Calculated properties

| Formula | Space group | Case | Method | Remark | Result |
|---|---|---|---|---|---|
| Ba2GaAsP | Pmmn | neutral Ga-on-As antisite, 30-atom cell, from the pure elements | SCAN+rVV10 | doubtful: it includes the strain energy of another functional's geometry | defect formation energy 2.28 eV |
| Al$_{8}$Nb$_{3}$Ti | Cm | - | r²SCAN | - | heat of formation -0.43 eV per atom |
| In$_{3}$Pd$_{2}$PtY$_{3}$(10$\bar{1}$0) surface | P$\bar{6}$2m | 19.7 Å film | GAM | - | work function φ 3.31 eV |
| Sr2Au4ZnGe3 | P-4m2 | neutral Au vacancy (site 3 of 3), 30-atom cell, from the pure elements | PET-OMat-S (machine-learned potential) | - | defect formation energy 1.34 eV |